First-principles data

r2SCAN predicts that SrEuZn2O2S2 [P3m1] has an O 2p orbital occupancy per atom of 5.2, a mean energy of the filled oxygen 2p states measured from the Fermi level of -4.90 eV, a S 3p orbital occupancy per atom of 5.1 and a mean energy of the filled sulfur 3p states measured from the Fermi level of -5.44 eV.
r2SCAN gives the Mössbauer hyperfine parameters of 119Sn in Y5Sn13 [Immm] a mean isomer shift δ with respect to CaSnO3 or SnO2 of 2.23 mm/s.
r2SCAN+rVV10 gives Ca5GeSe6 [C2/m] a cell volume per atom of 25.3 Å^3/atom.
r2SCAN predicts that MgGa2Al2 [C2/c] has a reflectance at 450 nm of 88 %, a reflectance at 550 nm of 88 %, a reflectance at 633 nm of 88 % and a reflectance at 650 nm of 88 %.
r2SCAN gives Al5As3Se3 [Pmm2] an electron effective mass along [100] of 0.28 mₑ, an effective electron mass in the b direction of 0.47 mₑ and an electron effective mass along the c axis of 0.49 mₑ.
r2SCAN predicts that TiPt3 [Pmmn] has an Im ε_inter at ħω = 0.5 eV of 46, an Im ε_inter at ħω = 0.75 eV of 47, an Im ε_inter at ħω = 1 eV of 42, an Im ε_inter at ħω = 1.25 eV of 39, an Im ε_inter at ħω = 1.5 eV of 33 and an Im ε_inter at ħω = 2 eV of 30.
r2SCAN gives Hf3RhO [Cmcm] an Im ε_inter at ħω = 0.5 eV of 48, an Im ε_inter at ħω = 0.75 eV of 39, an Im ε_inter at ħω = 1 eV of 36, an Im ε_inter at ħω = 1.25 eV of 25, an Im ε_inter at ħω = 1.5 eV of 25 and an Im ε_inter at ħω = 2 eV of 17.
r2SCAN predicts that In12Ga6Ge [R-3] has a mean Bader atomic volume of indium of 26.6 Å³, a mean Bader atomic volume of gallium of 21.5 Å³ and a mean Bader atomic volume of germanium of 20.0 Å³.
r2SCAN+rVV10 predicts that C12H14HgN6S2 [P-1] has an average net Bader charge per Hg atom of 0.80 e, an average net Bader charge per C atom of 0.42 e, an average net Bader charge per N atom of -1.32 e, an average net Bader charge per H atom of 0.11 e and an average net Bader charge per S atom of 0.24 e.
r2SCAN gives LaHfTaO6 [P-31c] an in-plane (ab) electron effective mass of 2.3 mₑ and an electron effective mass along the c axis of 12 mₑ.
r2SCAN predicts that trizinc diborate [P-1] has a CBM effective mass of 0.46 mₑ.
r2SCAN+U+rVV10 predicts that FeAuI4 [I-4] has a calculated band-gap energy of 1.03 eV.
r2SCAN+U+rVV10 shifted to the HSE06 gap gives TlNiInBr6 [P312] an optical absorption edge at 1 μm⁻¹ (direct transitions only) of 3.24 eV, a calculated offset of the absorption onset above the band gap of 0.22 eV, an optical absorption edge at 10 μm⁻¹ (direct transitions only) of 3.82 eV, an absorption coefficient at 589 nm from direct transitions of 0.00 per μm and an ideal solar cell efficiency for a 0.5 μm thick absorber with direct absorption only of 2.5 %.
r2SCAN gives Sc4Pt3Ge [R-3m] a cell volume per atom of 18.0 Å^3/atom.
HSE06 predicts that C6H8N2O3 [P-1] has a calculated band-gap energy of 3.96 eV.
r2SCAN predicts that perovskite gadolinium indate has an E_above_hull of 26 meV per atom, a cohesive energy Ec of 5.75 eV atom⁻¹ and a mass per unit volume of 8.05 g/cm3.
r2SCAN gives CrMn3N [Pmn21] a magnetic moment at the Cr site of -2.46 μB and a magnetic moment at the N site of -0.06 μB.
HSE06 predicts that BaZn2(BO3)2 [P212121] has a calculated band-gap energy of 5.21 eV.
r2SCAN gives Sc2MgPt9 [P4/mmm] a DOS at the Fermi level of 0.78 per eV per atom.
r2SCAN+rVV10 predicts that AuAsTe2 [P4/mmm] has a Te 5s orbital occupancy per atom of 1.9, a mean energy of the filled tellurium 5s states measured from the Fermi level of -11.75 eV, a Te 5p orbital occupancy per atom of 4.1 and a mean energy of the filled tellurium 5p states measured from the Fermi level of -3.75 eV.
r2SCAN predicts that K4TlF5 [Immm] has a closest K–F contact distance of 2.64 Å and a closest Tl–F contact distance of 2.69 Å.
r2SCAN predicts that Ac(HF)(BF4)2F [P2_1/m] has a closest H–F contact distance of 0.96 Å, a closest B–F contact distance of 1.36 Å and a closest Ac–F contact distance of 2.37 Å.
r2SCAN+U+rVV10 predicts that TlBa2MnCl8 [P-1] has an E_above_hull of 84 meV per atom, a mass per unit volume of 4.07 g/cm3 and a formation energy E_f calculated with spin–orbit coupling (SOC) of -2.033 eV atom⁻¹.
r2SCAN+rVV10 gives C18H12Br2 [P2_1/c] a C 2p orbital occupancy per atom of 3.1, a H 1s orbital occupancy per atom of 0.7, an occupied H 1s band center relative to the valence band maximum of -5.85 eV, a Br 4p orbital occupancy per atom of 5.0 and an occupied Br 4p band center relative to the valence band maximum of -2.96 eV.